First-principles data

formula	functional	remark	log10(k_des/s⁻¹) at 200 °C	log10(k_des/s⁻¹) at 300 °C	log10(k_des/s⁻¹) at 400 °C
cyclo-CH₂CH₂CH₂CHCH adsorbed on Mo(111)	detailed balance with unit sticking on optB88-vdW//rev-vdW-DF2	the same calculation in rev-vdW-DF2 missed its lab check on binding energies	0.4	3.5	5.6